r2SCAN+U run on Ca2Gd2NiMnO8 [Cm] finished: nearest neighbours (Mn–O) = 1.86 Å, nearest neighbours (Ni–O) = 1.98 Å, nearest neighbours (Ca–O) = 2.18 Å, nearest neighbours (Gd–O) = 2.18 Å
r2SCAN+U run on triclinic calcium lead copper fluoride (Ca₂PbCuF₈) [P1̄] finished: nearest neighbours (Cu–F) = 1.89 Å, nearest neighbours (Ca–F) = 2.26 Å, nearest neighbours (Pb–F) = 2.41 Å
DFT-r2SCAN run on orthorhombic iron cobalt ruthenium phosphide (Fe₂CoRuP₂) [Pmc2₁] finished: nearest neighbours (Fe–P) = 2.16 Å, nearest neighbours (Co–P) = 2.19 Å, nearest neighbours (Ru–P) = 2.32 Å
DFT-r2SCAN run on tetragonal Li₂PaPd₅ intermetallic [I4/mmm] finished: nearest neighbours (Li–Pd) = 2.61 Å, nearest neighbours (Pa–Pd) = 2.85 Å, nearest neighbours (Pd–Pd) = 2.85 Å
r2SCAN+U run on monoclinic rubidium strontium uranium oxide (Rb₃Sr₂UO₆) [C2/m] finished: nearest neighbours (U–O) = 2.19 Å, nearest neighbours (Sr–O) = 2.55 Å, nearest neighbours (Rb–O) = 2.86 Å
r2SCAN+U run on CoRuF6 [P1] finished: nearest neighbours (Ru–F) = 1.90 Å, nearest neighbours (Co–F) = 2.01 Å
DFT-r2SCAN run on tetragonal Ti₂CuAu intermetallic [P4mm] finished: nearest neighbours (Ti–Cu) = 2.63 Å, nearest neighbours (Cu–Au) = 2.72 Å, nearest neighbours (Ti–Au) = 2.73 Å
DFT-r2SCAN run on tetragonal F2 H1 Mg1 Rb1 [P4/mmm] finished: nearest neighbours (Mg–H) = 2.03 Å, nearest neighbours (Mg–F) = 2.04 Å, nearest neighbours (Rb–F) = 2.88 Å
DFT-r2SCAN run on hexagonal SrGa₁₂O₁₉ (strontium hexagallate) [P6₃mc] finished: nearest neighbours (Ga–O) = 1.83 Å, nearest neighbours (Sr–O) = 2.77 Å
DFT-r2SCAN run on monoclinic Nb₂V₂W₃ intermetallic [C2/m] finished: nearest neighbours (W–W) = 2.67 Å, nearest neighbours (V–W) = 2.68 Å, nearest neighbours (Nb–W) = 2.72 Å
r2SCAN+U run on Cu2CoO4 [Fd-3m] finished: nearest neighbours (Co–O) = 1.93 Å, nearest neighbours (Cu–O) = 1.98 Å
DFT-r2SCAN run on rhombohedral BaCa₂Pd₉ intermetallic [R3̄m] finished: nearest neighbours (Pd–Pd) = 2.67 Å, nearest neighbours (Ca–Pd) = 3.10 Å, nearest neighbours (Ba–Pd) = 3.14 Å
r2SCAN+U+rVV10 run on monoclinic Br12 Ge1 Mn5 [C2/m] finished: nearest neighbours (Mn–Br) = 2.70 Å, nearest neighbours (Ge–Br) = 2.79 Å
r2SCAN+rVV10 run on La3CBr5 [P-1] finished: nearest neighbours (C–C) = 1.41 Å, nearest neighbours (La–C) = 2.34 Å, nearest neighbours (La–Br) = 2.93 Å
DFT-r2SCAN run on Ca3Au3Zn [C2/m] finished: nearest neighbours (Au–Zn) = 2.55 Å, nearest neighbours (Au–Au) = 2.83 Å, nearest neighbours (Ca–Au) = 3.06 Å, nearest neighbours (Ca–Zn) = 3.09 Å
DFT-r2SCAN run on monoclinic calcium platinum silicide (Ca₈Pt₂Si) [Cm] finished: nearest neighbours (Ca–Pt) = 2.91 Å, nearest neighbours (Ca–Si) = 3.11 Å
DFT-r2SCAN run on tetragonal Ba₄Mg₃Ga intermetallic [P4/mmm] finished: nearest neighbours (Ba–Ga) = 3.55 Å, nearest neighbours (Ba–Mg) = 3.75 Å
r2SCAN+rVV10 run on monoclinic potassium uranium tin selenide (K₂USnSe₄) [P2/m] finished: nearest neighbours (U–Se) = 2.80 Å, nearest neighbours (Sn–Se) = 2.99 Å, nearest neighbours (K–Se) = 3.23 Å
DFT-r2SCAN run on orthorhombic HoNiGa intermetallic [Pnma] finished: nearest neighbours (Ni–Ga) = 2.47 Å, nearest neighbours (Ho–Ni) = 2.80 Å
DFT-r2SCAN run on cubic CaAu₆In intermetallic [Pm3̄] finished: nearest neighbours (Au–Au) = 2.68 Å, nearest neighbours (Au–In) = 3.01 Å, nearest neighbours (Ca–Au) = 3.02 Å
r2SCAN+rVV10 run on monoclinic C₄H₁₂AgNSe₅ [Cc] finished: nearest neighbours (C–H) = 1.09 Å, nearest neighbours (C–N) = 1.49 Å, nearest neighbours (Se–Se) = 2.34 Å, nearest neighbours (Ag–Se) = 2.63 Å
DFT-r2SCAN run on monoclinic Na2 O6 Pd1 Se2 [C2/m] finished: nearest neighbours (Se–O) = 1.65 Å, nearest neighbours (Pd–O) = 2.02 Å, nearest neighbours (Na–O) = 2.28 Å
r2SCAN+rVV10 run on CsBBr4 [Cmcm] finished: nearest neighbours (B–Br) = 2.02 Å, nearest neighbours (Cs–Br) = 3.59 Å
r2SCAN+rVV10 run on C13H9N3O5 [P21] finished: nearest neighbours (H–N) = 1.01 Å, nearest neighbours (C–H) = 1.08 Å, nearest neighbours (O–N) = 1.22 Å, nearest neighbours (C–O) = 1.23 Å, nearest neighbours (C–C) = 1.38 Å